Calculated properties

1. Fe2CoPdNi2, (100) surface slab, around 11 Å in thickness, indices relative to the ordered structure's axes, outermost Ni exchanged for Au: HSE12s E_vac − EF 4.06 eV
2. InGa3N2As2 [Cmm2], neutral Ga vacancy (site 2 of 2), 32-atom cell, from the pure elements: r2SCAN-L (remark: doubtful: it includes the strain energy of another functional's geometry) defect formation enthalpy ΔHf 0.75 eV
3. Li3SbNi2O6 [C2/m, #12]: DFT-r2SCAN formation energy -1.76 eV per atom
4. LaLuO3(11-20) surface [P63/mmc, #194], 7.6-Å-thick slab: TM electron affinity χ 1.87 eV
5. Hf3N2O3 [Cm], Se substituting for N (site 1 of 4), 1 in 8: DFT-HSE06 (remark: doubtful) computed widest band gap in the vicinity of the Fermi level 1.271 eV
6. In2AlTe4 [I-42m], Zn substituting for In, 1 in 8: DFT-r2SCAN substitution energy E_sub -0.61 eV
7. TaNb2Fe8Al [P3m1]: DFT-r2SCAN lattice parameter along the a axis 4.843 Å, c 7.867 Å
8. InAlP2 [Cm, #8], point defect P(In)^{0} (site 1 of 3), 36-atom supercell: DFT (LDA) computed widest band gap in the vicinity of the Fermi level 0.622 eV, computed E_LUMO − E_HOMO 0.470 eV; vs expt.: Al0.5In0.5P (alloy, F-43m): smallest direct gap = 2.61 eV (film, 6e+17 carriers per cm³, p-type cladding layer in laser structure, photoreflectance)